DFT results

Q: What does r2SCAN give for an O atom (bonded to 3 In and 1 Zn; 3.03 Å from the defect) at interstitial H (charge -1; as H on metal; nearest metals In at 1.8 Å, Zn at 2.0 Å, Zn at 2.5 Å, Ga at 3.2 Å and Zn at 3.2 Å) in melt-quenched amorphous InGaZnO₄ (quench rate 270 K/ps) (remark: such values missed their lab check; a learned potential made the glass; usually not the lowest form at this charge; includes a lasting rearrangement of the glass)?
A: The quadrupole coupling C_Q of ¹⁷O is 2.77 MHz and the field-gradient asymmetry η is 0.10.